Simulation summary

orthorhombic BaHgTe2 (#29), (2 1 0) surface plane by r2SCAN+rVV10 => surface formation energy 0.43 J m-2